4H-silicon carbide [P6_3mc], pair made of a Si vacancy defect and B on the C site, on the hexagonal site of C and the quasi-cubic site of Si, net spin 1 μB at charge -2 and 0 μB at charge -3 | DFT-HSE06 (remark: the same atoms are lower as another defect; such energies were too low in their lab check) | vertical emission energy for radiative capture of an electron by the defect in charge state -2: 0.16 eV | vertical photoionisation energy for electron release from charge state -3: 0.81 eV | vertical emission energy for radiative capture of a hole by the defect in charge state -3: 2.33 eV | vertical photoionization energy for hole emission from charge state -2: 2.98 eV
tetragonal strontium titanate [I4/mcm], Ru on the Ti site, net spin 3 μB at charge +1 and 2 μB at charge 0 | DFT-r2SCAN (remark: depends on the cell's size; may include a distortion of the host itself; such energies were too low in their lab check) | vertical emission energy for radiative capture of an electron by the defect in charge state +1: 0.13 eV | vertical photoionisation energy for electron release from charge state 0: 1.59 eV | vertical emission energy for radiative capture of a hole by the defect in charge state 0: 0.72 eV | vertical photoionization energy for hole emission from charge state +1: 2.17 eV
alpha-quartz silica [P3_221], Ag on the Si site, net spin 0 μB at charge -1 and 1 μB at charge -2 | DFT-r2SCAN (remark: a lower electronic state was found; such energies were too low in their lab check) | vertical emission energy for radiative capture of an electron by the defect in charge state -1: 1.40 eV | vertical photoionisation energy for electron release from charge state -2: 3.73 eV | vertical emission energy for radiative capture of a hole by the defect in charge state -2: 2.88 eV | vertical photoionization energy for hole emission from charge state -1: 5.21 eV
hexagonal La2O3 [P-3m1], Hf on La's site, net spin 1 μB at charge 0 and 0 μB at charge -1, in a metastable form at charge 0 | DFT-HSE06 (remark: one charge is never the lowest (negative U); the host also self-traps holes; such energies were too low in their lab check) | vertical emission energy for radiative capture of a hole by the defect in charge state -1: 3.98 eV
B4 zinc oxide, pair made of a H interstitial defect and a Zn vacancy defect, net spin 1 μB at charge 0 and 0 μB at charge -1 | DFT-HSE06 (remark: such energies were too low in their lab check) | vertical emission energy for radiative capture of an electron by the defect in charge state 0: 1.01 eV | vertical photoionization energy for hole emission from charge state 0: 1.53 eV
bixbyite In2O3 [Ia-3], Au on In's site, on the In site with 6 O neighbours at a mean 2.18 Å, net spin 1 μB at charge +1 and 0 μB at charge 0, in a metastable form at charge 0 | HISS (remark: one charge is never the lowest (negative U); such values missed their lab check) | vertical emission energy for radiative capture of an electron by the defect in charge state +1: 0.29 eV | vertical photoionisation energy for electron release from charge state 0: 2.91 eV
beta-gallium oxide [C2/m], pair made of an O vacancy defect and Ca on the Ga site, on the Ga site with 6 O neighbours at a mean 2.00 Å and the O site with 3 Ga neighbours at a mean 1.87 Å, net spin 1 μB at charge 0 and 0 μB at charge -1, in a metastable form at charge 0 | DFT-HSE06 (remark: one charge is never the lowest (negative U); the host also self-traps holes; such energies were too low in their lab check) | vertical emission energy for radiative capture of a hole by the defect in charge state -1: 0.92 eV | vertical photoionization energy for hole emission from charge state 0: 3.71 eV
B1 magnesium oxide, Na on the Mg site, net spin 1 μB at charge 0 and 0 μB at charge -1 | DD-r2SCAN (remark: such values missed their lab check) | vertical emission energy for radiative capture of an electron by the defect in charge state 0: 5.80 eV | vertical photoionization energy for hole emission from charge state 0: 2.82 eV
baddeleyite-type hafnium oxide, oxygen–hafnium divacancy, on the O site with 3 Hf neighbours at a mean 2.08 Å, net spin 0 μB at charge -2 and 1 μB at charge -3, in a metastable form at charge -3 | DD-r2SCAN (remark: the host also self-traps holes; such values missed their lab check) | vertical emission energy for radiative capture of a hole by the defect in charge state -3: 4.14 eV
anatase (titanium dioxide), Co on the Ti site, net spin 1 μB at charge 0 and 2 μB at charge -1, in a metastable form at charge -1 | DFT-r2SCAN (remark: the same atoms are lower as another defect; a lower electronic state was found; such energies were too low in their lab check) | vertical emission energy for radiative capture of an electron by the defect in charge state 0: 0.35 eV | vertical photoionisation energy for electron release from charge state -1: 1.96 eV
wurtzite gallium nitride [P6_3mc], pair made of a Ga vacancy defect and Zn on the Ga site, net spin 1 μB at charge +1 and 0 μB at charge 0 | DFT-HSE06 (remark: the same atoms are lower as another defect; such energies were too low in their lab check) | vertical emission energy for radiative capture of an electron by the defect in charge state +1: 1.43 eV | vertical photoionisation energy for electron release from charge state 0: 2.65 eV | vertical emission energy for radiative capture of a hole by the defect in charge state 0: 0.56 eV | vertical photoionization energy for hole emission from charge state +1: 1.78 eV
silicon-I, pair made of a Cr interstitial defect and a substitutional C atom, net spin 5 μB at charge +1 and 4 μB at charge 0, in a metastable form at charge 0 | DFT-r2SCAN (remark: the pair isn't bound at some charges; such energies were too low in their lab check) | vertical emission energy for radiative capture of an electron by the defect in charge state +1: 0.11 eV | vertical photoionisation energy for electron release from charge state 0: 0.29 eV | vertical emission energy for radiative capture of a hole by the defect in charge state 0: 0.48 eV | vertical photoionization energy for hole emission from charge state +1: 0.66 eV
monoclinic zirconia [P2_1/c], O interstitial, net spin 1 μB at charge +1 and 0 μB at charge 0 | DFT-HSE06 (remark: one charge is never the lowest (negative U); such energies were too low in their lab check) | vertical emission energy for radiative capture of an electron by the defect in charge state +1: 2.56 eV
wurtzite AlN [P63mc], Ge on Al's site next to a vacancy of N, net spin 0 μB at charge 0 and 1 μB at charge -1, in a metastable form at charge 0 | HISS (remark: one charge is never the lowest (negative U); such values missed their lab check) | vertical emission energy for radiative capture of an electron by the defect in charge state 0: 0.46 eV | vertical photoionisation energy for electron release from charge state -1: 2.15 eV | vertical emission energy for radiative capture of a hole by the defect in charge state -1: 4.47 eV | vertical photoionization energy for hole emission from charge state 0: 6.15 eV
cubic BAs [F-43m], Mn on B's site, net spin 4 μB at charge 0 and 5 μB at charge -1 | DFT-HSE06 (remark: such energies were too low in their lab check) | vertical emission energy for radiative capture of an electron by the defect in charge state 0: 1.24 eV | vertical photoionisation energy for electron release from charge state -1: 1.43 eV | vertical emission energy for radiative capture of a hole by the defect in charge state -1: 0.40 eV | vertical photoionization energy for hole emission from charge state 0: 0.58 eV
alpha-quartz GeO2 [P3121], Mg on Ge's site, net spin 1 μB at charge +1 and 0 μB at charge 0 | DFT-HSE06 (remark: it has rearranged away from the named sites; the same atoms are lower as another defect; such energies were too low in their lab check) | vertical emission energy for radiative capture of an electron by the defect in charge state +1: 2.51 eV | vertical photoionisation energy for electron release from charge state 0: 5.08 eV | vertical emission energy for radiative capture of a hole by the defect in charge state 0: 0.51 eV | vertical photoionization energy for hole emission from charge state +1: 3.07 eV